DFT results

Compound	Symmetry	Case	Functional	Remark	Result
substitutional C on the Si site at the Si-terminated CoSi2(111)/Ti(0001) coincidence interface	-	substituting on the most open Si site, one solute atom per 0.86 nm², matched at 7:12 surface cells, rotated by 10.9°, Ti strained by -2.2% and -2.2%	r2SCAN	not checked against measurements; an idealized interface, with no sites tried inside the Ti; the partner has distorted; the host has moments that may be an artifact; the interface was relaxed in a higher electronic state	segregation energy relative to a substitutional site in bulk CoSi2 (negative = favorable segregation) 0.01 eV
NiAl (nickel monoaluminide)	Pm-3m	C atoms randomly occupying interstitial sites, c = 6.1/100 per lattice site, initialized at the position found in a DFT site search, static ions, averaged over current directions	r2SCAN + Kubo-Greenwood on PBEsol geometries	not checked against measurements; the interstitials may not be on their most stable site; another site could change it twofold or more; many interstitials left their starting site; a cell changed shape, which a film might not allow; not fully relaxed	ρ_res 72.1 μΩ·cm; ρ_res/c (c = defect concentration) 12 μΩ cm per % of sites